DFT results

potassium molybdenum oxide K<sub>6</sub>Mo<sub>2</sub>O<sub>9</sub> (Fm-3m, #225); r2SCAN; theoretical density 2.71 g/cm3; energy relative to competing phases 46 meV atom⁻¹; energy of cohesion 4.56 eV atom⁻¹
Sc4B2N3 (P-3m1); r2SCAN; theoretical density 4.11 g/cm3; energy relative to competing phases 28 meV atom⁻¹; energy of cohesion 6.49 eV atom⁻¹; electronic density of states at the Fermi level N(E<sub>F</sub>) 0.13 per eV per atom
CsK<sub>6</sub>Lu<sub>7</sub>Hf<sub>5</sub>O<sub>24</sub> (P-1, #2); r2SCAN; theoretical density 6.39 g/cm3; energy relative to competing phases 61 meV atom⁻¹; energy of cohesion 6.42 eV atom⁻¹
cubic antiperovskite Ba<sub>3</sub>SnO; r2SCAN+rVV10; theoretical density 5.65 g/cm3; energy relative to competing phases -69 meV atom⁻¹; energy of cohesion 4.27 eV atom⁻¹; electronic density of states at the Fermi level N(E<sub>F</sub>) 0.02 per eV per atom
thallium tantalum sulfide TlTa<sub>6</sub>S<sub>4</sub> (Pmc2<sub>1</sub>, #26); r2SCAN; theoretical density 10.11 g/cm3; electronic density of states at the Fermi level N(E<sub>F</sub>) 0.36 per eV per atom
CsLa<sub>3</sub>TeSe<sub>2</sub> (P4/nmm, #129); r2SCAN+rVV10; theoretical density 5.15 g/cm3; energy of cohesion 4.81 eV atom⁻¹; electronic density of states at the Fermi level N(E<sub>F</sub>) 0.584 per eV per atom
sodium nickel oxide Na<sub>4</sub>Ni<sub>7</sub>O<sub>16</sub> (P-1, #2); r2SCAN+U; theoretical density 4.30 g/cm3; energy relative to competing phases 57 meV atom⁻¹
intermetallic VRu<sub>2</sub>Ir<sub>2</sub> (C2/c, #15); r2SCAN; theoretical density 15.50 g/cm3; energy relative to competing phases 49 meV atom⁻¹; energy of cohesion 6.60 eV atom⁻¹; electronic density of states at the Fermi level N(E<sub>F</sub>) 0.89 per eV per atom
B2 CoGa (Pm-3m); r2SCAN; theoretical density 9.17 g/cm3; energy relative to competing phases -10 meV atom⁻¹; energy of cohesion 3.97 eV atom⁻¹; electronic density of states at the Fermi level N(E<sub>F</sub>) 0.31 per eV per atom
CsCa2Cu9As5 (P-6m2); PBEsol; theoretical density 6.44 g/cm3; energy relative to competing phases 8 meV atom⁻¹; electronic density of states at the Fermi level N(E<sub>F</sub>) 0.15 per eV per atom
lead hafnium oxide (P2<sub>1</sub>/c, #14); r2SCAN; theoretical density 9.48 g/cm3; energy relative to competing phases 48 meV atom⁻¹; energy of cohesion 6.27 eV atom⁻¹
CsCl-type RbI (Pm-3m); r2SCAN+rVV10; theoretical density 4.23 g/cm3; energy relative to competing phases -281 meV atom⁻¹; energy of cohesion 2.85 eV atom⁻¹ [observed: RbI (Fm-3m): cohesive energy = 124.6 kcal/mol, or 2.702 eV per atom; RbI (cubic, Fm-3m): density = 3.55 g/cm³ (298 K)]